At the r2SCAN level, a free-standing 0.44 nm thick (11-20) film of TaN (space group P-6m2) (3 atomic layers) (remark: magnetic here, unlike the bulk, perhaps spuriously) shows a highest atom-resolved magnetic moment of 0.47 μ_B, a minimum local magnetic moment (negative if antiparallel to the largest) of 0.00 μ_B and a signed sum of atomic magnetic moments in the 6-atom cell of 1.04 μ_B.
At the r2SCAN+rVV10 level, a free-standing (001) film of 6 cation layers cut from monoclinic (P21/c) HfO2 (2×1 cell, bare, doped with 1 Al for Hf and 1 interstitial H per 53 Å² cell, dopants in the second cation layer) (remark: this method missed its lab check) shows a ΔE_seg vs. mid-slab site (< 0 if segregation is favored) of -0.317 eV per Al.
At the r2SCAN level, N on Si's site in beta-Si3N4 (space group P63/m) (net spin 1 μB at charge 0 and 0 μB at charge -1, in a metastable form at charge -1) (remark: from an extrapolated curve; such barriers missed their lab check, and real ones can be far lower) shows a classical h⁺ capture barrier (CCD curve crossing, q_initial = -1) of 0.48 eV.
At the r2SCAN-D4//ωB97X-D3(BJ) level, the HfHF⁻ + H dissociation channel of electron attachment to an isolated HfH2F molecule (remark: not checked against measurements; a structure keeps a stray imaginary mode) shows a thermochemical threshold at 0 K of 2.55 eV.
According to RPBE on rescaled r2SCAN geometries, interstitial O in RhAl (space group Pm-3m) (most stable site, O next to 2 Al, O taken from H2O with release of H2) (remark: not checked against measurements) has a solution energy without ZPE correction of 2.89 eV and a dissolution energy with r2SCAN zero-point correction of 2.68 eV.
At the RPBE level, the (1 2 1) antiphase domain boundary with translation vector 1/2[1 -1 1] in NiAl with the CsCl structure (remark: not checked against measurements) shows an antiphase domain boundary energy of 0.716 J/m².
According to r2SCAN, a free-standing 0.72 nm thick (110) film of Al3Sc (space group Pm-3m) (5 atomic layers, both faces Al-terminated, 300 K, current along [001], by projection on atomic spheres) has a G_layer/G_total (ballistic, layer 1 from the top, Al) of 11.7 %, a proportion of the total ballistic conductance G_bal on the Al and Sc atoms of plane 2 from the top of 34.5 % and a G_layer/G_total (ballistic, layer 3 from the top, Al) of 7.6 %.
According to PW6B95-D3(BJ)//ωB97X-D3(BJ), the gas-phase reaction Hf(N(CH3)2)4 + cyclo[NHSiH2NHSiH2] → Hf(NHSiH2NHSiH2N(CH3)2)(N(CH3)2)3 (second reactant: a molecular model of a silazane ring of two Si; surface modeled: silicon nitride) (remark: not checked against measurements; a structure keeps a stray imaginary mode) has a singlet TS enthalpy at 298 K with respect to the isolated reactants (step 2 of 2) of -79.9 kJ mol⁻¹.